We ran r2SCAN+rVV10 on the band of the bend of CH bonded to two C and Cu (the 7th highest in wavenumber of 8 such; 2 modes per cell) at the reacting site after the step RuCp2 → Ru(C5H5)* + C5H5* on bare Cu(111) (0.9 nm² cell) (remark: such values missed their lab check in r2SCAN+rVV10; the product may have lower forms) and found that its harmonic wavenumber (intensity-weighted mean) is 741 cm-1 and its harmonic wavenumber with D in place of H is 534 cm-1.

We ran PBEsol on substitutional C on the S site in 2H-WS2 (P63/mmc) (2H polytype, at the measured lattice, charge -2, C3v symmetry, local vibrational mode: the 3rd highest of 3, mostly of atoms other than the defect's C, in a phonon gap) (remark: its lab check passed, but had no case like this) and found that its harmonic wavenumber is 190 cm-1.

When the band of the bend of OH bonded to two Al (the 6th highest in wavenumber of 7 such; 3 modes per cell) at the reacting site before the step O-H* + (O)2MoF4* → (O)3MoF3* + HF (earlier: MoF6 binds at O-H and loses F as HF, then the grafted group loses F as HF to another O-H) on hydroxylated α-Al2O3(0001), with 15.3 bridging OH per nm² (1.4 nm² cell) is calculated with PBEsol (remark: such values missed their lab check in r2SCAN+rVV10; less sure, as it couples to atoms that were held), the harmonic wavenumber (intensity-weighted mean) is 658 cm-1.

We ran PBEsol on the band of the O-H stretch of weakly hydrogen-bonded OH bonded to Si (the higher in wavenumber of 2 such; 2 modes per cell) at the reacting site after the step O-H* + HfCp2Me2 → O-Hf(C5H5)2Me* + CH4 on alpha-cristobalite SiO2 (101) surface carrying 4.9 × 10¹⁴ single silanols/cm² (cell covering 1.6 square nanometres) (remark: such values missed their lab check in r2SCAN+rVV10; the product may have lower forms) and found that its harmonic wavenumber (intensity-weighted mean) is 3563 cm-1.

When the band of the wag of NH2 bonded to Si (2 modes per cell) at the reacting site before the step N-H* + Hf(NEtMe)4 → N-Hf(NEtMe)3* + HNEtMe on dimerized Si(100)-(2×1) slab with one Si–NH2 and one Si–H bond per dimer (all Si–NH2 on the same side of the row) (cell covering 1.2 square nanometres) is calculated with rev-vdW-DF2, the harmonic wavenumber (intensity-weighted mean) is 525 cm-1.

When S on C's site next to interstitial C in 4H-SiC (P63mc) (4H polytype, charge +1, C1 symmetry, local vibrational mode: the 2nd highest of 2 found about its light atoms, mainly a stretch of Si-C) is calculated with PBEsol at r2SCAN's lattice (remark: may lie within the host's longitudinal optical band), the harmonic wavenumber is 951 cm-1.

When the band of the torsion of OH bonded to Ga (mixed with the Ga-O stretch of OH bonded to Ga; the highest in wavenumber of 4 such; one mode per cell) on GaN(0001) slab with its topmost Ga atoms present as 75% Ga–OH and 25% Ga–H2O (cell covering 1.0 square nanometres) is calculated with r2SCAN+rVV10 (remark: the slab has an unscreened polarization field), the harmonic wavenumber is 641 cm-1.

When a N–Al defect pair (N_O–Al_Y) in C-type Y2O3 (charge +4, C1 symmetry, local vibrational mode: the highest of 6) is calculated with r2SCAN (remark: its lab check passed, but had no case like this), the harmonic wavenumber is 1189 cm-1, the harmonic wavenumber (¹⁵N in place of ¹⁴N at the defect's N) is 1165 cm-1 and the harmonic wavenumber (¹⁸O in place of ¹⁶O at an O 1.33 Å from the defect's N) is 1171 cm-1.

We ran rev-vdW-DF2 on the band of the bend of OH bonded to Al and Mo (mixed with the bend of NH bonded to three Al; one mode per cell) at the reacting site after the step O-H* + MoO2Cl2 → O-MoO2Cl* + HCl on AlN(10-10) with OH and H coadsorbed one per site on all first-layer Al and N atoms respectively (cell covering 0.9 square nanometres) (remark: the product may have lower forms) and found that its harmonic wavenumber is 903 cm-1.

We ran HSE06 at r2SCAN's lattice on a Li–C defect pair (Li_i–C_As) in GaAs (charge 0, C3v symmetry, local vibrational mode: the 3rd highest of 4, 2-fold degenerate) and found that its harmonic wavenumber (64-site cell, one k-point) is 421 cm-1.

We ran PBEsol on the band of the Hf-F stretch of F bonded to Hf and Mo (mixed with the Mo-F stretch of F bonded to Hf and Mo; the 2nd highest in wavenumber of 3 such; one mode per cell) at the reacting site after the step MoF6 → MoF5* + F* on bare monoclinic HfO2(-111) (1.3 nm² cell) (remark: such values missed their lab check in r2SCAN+rVV10; other bonds also changed, which the equation doesn't show; the product may have lower forms) and found that its harmonic wavenumber is 452 cm-1.

When the band of the bend of OH bonded to two Zn (mixed with the twist of SiH2 bonded to two O; the higher in wavenumber of 2 such; one mode per cell) at the reacting site after the step O-H* + O-SiH2(NEt2)* → (O)2SiH2* + HNEt2 (earlier: SiH2(NEt2)2 binds at O-H and loses NEt2 as HNEt2) on amorphous InGaZnO4 surface with 6.9 OH groups per nm² (cell covering 1.2 square nanometres) is calculated with PBEsol (remark: such values missed their lab check in r2SCAN+rVV10; one small patch, and a learned potential made the glass; the product may have lower forms), the harmonic wavenumber is 750 cm-1.